RPBE//rev-vdW-DF2 predicts that ZrBr4* + SiH3* → ZrBr3* + SiH3Br* on Si-terminated ZrSi2(021), indexed in the c < a < b setting (remark: the saddle is only one stage's, and another may be higher; a lower path, on which other bonds change too, may exist; the barrier may be too low, as DFT didn't follow the whole path; DFT didn't follow the whole path) has an E_a relative to separately adsorbed reactants of 1.29 eV.
DD-r2SCAN gives a defect pair of substitutional W on the Hf site and a Hf-site vacancy (W_Hf–V_Hf) in monoclinic HfO2 [P21/c, No. 14] (net spin 1 μB at charge -1 and 0 μB at charge -2) (remark: one charge is never the lowest (negative U); such values missed their lab check) an energy released on relaxing charge state -1 from the equilibrium geometry of charge state -2 to its own of 1.53 eV, a Huang-Rhys parameter for charge state -1, from the relaxed geometry of charge state -2 of 45, an effective vibrational quantum ħΩ at charge -1 along the generalized coordinate Q between charge states -1 and -2 of 30 meV, an energy released on relaxing charge state -2 from the equilibrium geometry of charge state -1 to its own of 1.64 eV, a Huang-Rhys parameter for charge state -2, from the relaxed geometry of charge state -1 of 43 and an effective vibrational quantum ħΩ at charge -2 along the generalized coordinate Q between charge states -1 and -2 of 34 meV.
transition-state theory on rev-vdW-DF2//r2SCAN+rVV10 gives the reaction O-H* + O-VCl3* → (O)2VCl2* + HCl (later ligand exchange; following O-H* + VCl4 → O-VCl3* + HCl; the grafted V is bonded to one O and one OH of the surface) on OH-covered a-SiO2 with 4.1 OH nm⁻² (1.45 nm² cell) (remark: r2SCAN+rVV10 missed its lab check on barriers; one patch of a glass that a learned potential made) a log10(k/s⁻¹) at 100 °C of 3.7, a log10(k/s⁻¹) at 200 °C of 5.5, a log10(k/s⁻¹) at 300 °C of 6.8 and a log10(k/s⁻¹) at 400 °C of 7.6.
ωB97X-D3(BJ) predicts that the product complex of the gas-phase ligand exchange Zn(C2H5)2 + Al(N(CH3)2)3 → Zn(N(CH3)2)(C2H5) + Al(N(CH3)2)2(C2H5) (singlet) has a Zn-C bond length (bond that breaks during the reaction) of 3.74 angstrom, a Zn-C Mayer bond order (bond broken by the reaction) of 0.00, an Al-N bond length (bond that breaks during the reaction) of 1.94 angstrom, an Al-N Mayer bond order (bond broken by the reaction) of 0.63, a Zn–N distance (bond formed in the reaction) of 2.05 angstrom and a Mayer bond order for the zinc–nitrogen bond established in the course of the reaction of 0.50.
LAK with a full core hole on r2SCAN geometries predicts that an O atom (of a hydroxyl; neighbours Ga at 1.87 Å (which has 4 O), Ga at 1.98 Å (5 O); H at 0.983 Å; 0.98 Å from the defect) at interstitial H (charge +1; as a hydroxyl; nearest metals Ga at 2.4 Å, Ga at 2.5 Å, Ga at 2.8 Å, Ga at 3.0 Å and Ga at 3.1 Å) in am-Ga2O3 (1 eV broadening, energy scale calibrated to ZnO's measured peak) (remark: not checked against measurements; a learned potential made the glass; includes a lasting rearrangement of the glass) has an oxygen K-edge photoabsorption cross section at peak 1 of 2 of 1.25 Mb and an O K-edge XAS intensity at the top of peak 2 of 2 (as a cross section) of 1.21 Mb.
HSE gives Sb on Ge's site in rutile GeO2 [P42/mnm] (in its lowest form at each charge) (remark: not checked against measurements) a lowest principal value of the elastic dipole tensor for q = +1, E_F = E_VBM (positive = expansive) of 8.3 eV, an elastic dipole tensor, middle principal component, q = +1, E_F at VBM, positive if the defect expands the lattice of 10.3 eV and a maximum eigenvalue of the elastic dipole tensor P_ij for q = +1 and E_F = E_VBM (positive = expansive) of 14.0 eV.
LAK with a full core hole on r2SCAN geometries predicts that an O atom (neighbours In at 2.06 Å (which has 5 O), Zn at 2.10 Å (4 O), Zn at 2.15 Å (5 O), In at 2.29 Å (5 O); 2.8 Å from the defect) at an O vacancy (charge +2; the missing O was bonded to 2 In and 1 Zn; nearest metals Zn at 2.3 Å, In at 2.5 Å, In at 2.9 Å, Zn at 3.2 Å and In at 3.2 Å) in amorphous In-Zn mixed oxide with a molar In-to-Zn ratio of 5:1 (1 eV broadening, energy scale calibrated to ZnO's measured peak) (remark: not checked against measurements; a learned potential made the glass) has an oxygen K-edge photoabsorption cross section at peak 1 of 3 of 1.06 Mb, an O K-edge XAS intensity at the top of peak 2 of 3 (as a cross section) of 0.47 Mb and an O K-edge XAS peak height (absolute cross section, 3rd of 3 peaks) of 0.47 Mb.
r2SCAN+rVV10 predicts that the Ti(0001)/w-Al0.86Sc0.14N(0001)/Ti(0001) junction in short circuit (8 cation planes thick, ordered alloy with zigzag chains of the rarer cation, hcp Ti strained to fit the film, single domain, planes counted from the interface that the polarization points away from) (remark: not checked against measurements; an interface reacted) has a mean Bader charge per cation in cation plane 7 of 2.32 e and a mean Bader charge per cation in cation plane 8 of 1.66 e.
r²SCAN gives Ta in place of Cu at a Σ5 symmetric tilt grain boundary in FCC Cu (boundary plane (210), tilt axis [001]) (one Ta atom per 0.14 nm² of boundary, pulled along its normal at 0 K with the lateral lattice held, 30-site bicrystal 3.6 Å across at its narrowest with boundaries 12 Å apart) a ½(σ_xx + σ_yy) at peak σ_zz, z along the loading normal, tension positive of 17.0 GPa and a τ on the boundary plane at the highest normal stress of 0.0 GPa.
r2SCAN+rVV10 predicts that single Pb atom on free-standing monolayer 1H-MoSe2 with a single Mo vacancy (where it lands, in a periodic sheet of 80 atoms) has an absolute HOMO level on the vacuum scale, atom side of -4.99 eV and a LUMO energy relative to the vacuum level on the atom's side of -4.62 eV.
r2SCAN+rVV10 predicts that the band of the antisymmetric Si-C stretch of CH3 bonded to Si (mixed with the rock of CH3 bonded to Si; 2 modes per cell) at the reacting site after the step SiHMe3 → SiMe3* + H* on bare Ir(111) (1.0 nm² cell) (remark: not checked against measurements; the product may have lower forms) has an IR intensity per cell from the dynamic dipole normal to the surface of 0.0 km/mol.
rev-vdW-DF2 with HSE06 band edges gives substitutional Sn on the In site (Sn_In) in ordered In0.25Al0.75As [P-43m, No. 215] (an ordered alloy, with the pure elements as reservoirs) (remark: not checked against measurements) a defect formation energy with E_F halfway between the VBM and CBM of 0.53 eV and a ground-state defect charge for E_F − E_V = E_g/2 of 1 e.